initially bare Al(111), then modified (added Cl: 7.3 per nm²), recoil ejection of AlCl2 from the surface, kick along the outward normal to the group AlCl2 as a whole, which has 2 Al-Cl bonds to the surface and whose Al lies 2.07 Å below the highest atom, 0.83 nm² cell at 0 K by r²SCAN molecular dynamics (remark: this method missed its lab check on differences between elements' cohesive energies; the fragment may still share charge with the slab where its flight was stopped; the threshold for a recoil of one of its atoms alone could be quite different) => recoil ejection threshold for Al leaving as AlCl4 6.60 eV
ordered Hf0.5Zr0.5O2 in Pc, Rh_Hf center, total spin moment of 2 μB in the +1 charge state and 1 μB in the 0 charge state by r²SCAN (remark: such energies were too low in their lab check) => vertical transition energy for radiative electron capture, initial charge state +1 2.99 eV
monoclinic HfO2 in P21/c, Nb on Hf's site next to Zr on Hf's site, charge 0, spin 1/2, about C1 symmetry, nucleus: Hf with 7 O at 2.05 to 2.24 Å, 3.39 Å from the atom with the most spin by HSE (remark: hardly checked against measurements for such a metal; the isotropic part lacks core polarization) => ¹⁷⁷Hf isotropic hyperfine parameter a_iso 6.03 MHz, ¹⁷⁷Hf anisotropic hyperfine parameter b (A∥ = a + 2b) 0.49 MHz
surface reaction Ru(CH2CHCHCH2)(CO)3_ads → Ru(CH2CHCHCH)(CO)3_ads + H_ads on Ru(0001) with 10.1 × 10¹⁴ cm⁻² of preadsorbed H, 1.59 nm² of surface per periodic cell by harmonic transition-state theory on RPBE//rev-vdW-DF2 (remark: a ligand is bound by another atom than usual; the search may have missed a lower arrangement of the layer; may be too fast, as any rise to the separated fragments isn't counted) => base-10 logarithm of the forward reaction rate constant in s⁻¹ at 200 °C 7.6, base-10 logarithm of the forward reaction rate constant in s⁻¹ at 300 °C 8.6, base-10 logarithm of the forward reaction rate constant in s⁻¹ at 400 °C 9.3
Si(100)-(2×1)-H phase with all dimers doubly occupied as H–Si–Si–H, band of the rock of CH3 bonded to C (mixed with the skeletal bend at C bonded to two C and O; 8 modes per cell) at the reacting site after the step Si-H* + Ir(acac)3 → Si-Ir(acac)2* + Hacac, cell covering 1.2 square nanometres by GGA-PBEsol (remark: not checked against measurements; the product may have lower forms) => integrated IR absorption intensity per cell, polarised along the surface normal 10 km/mol
rutile tin dioxide in P42/mnm, Hg_Sn center, ground-state configuration in each charge state by HSE (remark: not checked against measurements) => Ω_rel for q = -1 with EF at the valence-band maximum 7.6 Å3, ΔV_rel (q = -1, EF = EC) -1.2 Å3
gallium arsenide in F-43m, ordered Mn-for-Ga substitution (1 per 8 Ga sites), F-43m Ga7MnAs8 cell, zero net charge, [111] tensile loading, transverse and shear stresses relaxed by GGA-PBEsol => Cauchy stress at 1% tensile strain 1.06 GPa, Cauchy stress at 2.5% tensile strain 2.54 GPa, Cauchy stress at 5% tensile strain 4.97 GPa, Cauchy stress at 7.5% tensile strain 7.23 GPa, Cauchy stress at 10% tensile strain 9.33 GPa, Cauchy stress at 12.5% tensile strain 11.1 GPa
In2O3 (Ia-3) with Se on 3.12% of the In sites (9.5×10²⁰ cm⁻³), periodic array of neutral dopants, site beside 6 O, at the undoped r2SCAN lattice, site symmetry 1, no spin-orbit coupling by r²SCAN (remark: not checked against measurements; another form is close in energy, and other methods may prefer it) => Fermi energy measured from the bottom of the conduction band 1.025 eV